Calculated properties

We ran revTPSS on SrCa7Mg4O12 (P3m1) and found that its computed band gap is 3.98 eV.

We ran DFT-HSE06 on Zn4Fe4Rh3RuO16 (C2/m) and found that its volume is 10.8 Å³/atom.

We ran DFT-r2SCAN on Hf6C5 (C2/m) (no spin) and found that its volume is 13.7 Å³/atom.

We ran r²SCAN+rVV10 on CsHg2Pb4 (Cmmm) and found that its elongation of the equilibrium shape is 1.02, its flatness of the equilibrium shape is 1.022, its share of the equilibrium shape on its main form of face is 27 %, its mean surface energy of the equilibrium shape is 0.40 J/m², its formation energy of a 5 nm particle is -0.028 eV per atom and its sphericity of the equilibrium shape is 0.97.

We ran DFT-r2SCAN on Al3TiN4 (Pm-3m) (remark: the magnetic order is undecided) and found that its largest atomic moment is 0.14 μB, its magnetisation is 0.04 T, its size of the spin polarisation at Fermi level is 8 % and its lead of parallel spins over the best other order is 1 meV per magnetic atom.

We ran DFT-r2SCAN on VO(AsO4) (vanadyl arsenate) (P21/c) and found that its density is 4.01 g/cm³, its energy above competing phases is 6 meV/atom and its cohesive energy is 4.93 eV/atom.

We ran r²SCAN+rVV10 on ZrIn3 (I4/mmm) and found that its net moment is 0.00 μB/atom.

When Zr2SbN2 (P63/mmc) is calculated with DFT-HSE06, the computed band gap is 0.00 eV.

We ran r²SCAN+rVV10 on β-beryllium oxide and found that its density-of-states mass of the electrons is 0.58 mₑ, its density-of-states mass of the holes is 3.55 mₑ, its electrons' least distance to the next band, among the states near their edge is 3.45 eV, its electron mass in the lightest direction is 0.55 mₑ, its electron mass in the heaviest direction is 0.61 mₑ and its distance from the electrons' edge to the other spin's is 0.00 eV.

We ran r²SCAN+rVV10 on Rb8Na (I4/mmm) (remark: the magnetic order is undecided) and found that its net moment is 0.01 μB/atom.

When Ba2CdSb2 (Cmc21) is calculated with r²SCAN+rVV10, the volume is 37.8 Å³/atom.

When Ca3FeAlZr2SiO12 (I-42d) is calculated with r²SCAN+U, the energy of formation is -3.34 eV/atom.